Calculations on the (001) surface of W$_{3}$TaSi$_{8}$ in C2/m, monoclinic (thickness t = 4.0 Å) with DFT-PBEsol yield an average DOS within approximately ±0.2 eV of the Fermi level of 0.891 states/eV per atom. Calculations on the (110) surface of Pd7Al3 in C2/m (7.7 Å film) with hybrid DFT (HSE06) yield an average DOS within approximately ±0.2 eV of the Fermi level of 0.240 states/eV per atom.